barium bismuth bromide (Ba8Bi5Br) (I-4, tetragonal)
functional: r2SCAN+rVV10
minimum barium–bismuth bond distance d_min: 3.47 Å
minimum barium–bromine bond distance d_min: 3.56 Å

Na3LiZnFeO6 (C2, monoclinic)
functional: r2SCAN+U
conduction-band effective mass along b: 19 m₀
m_e* at 12° from the ab-plane normal: 22 m₀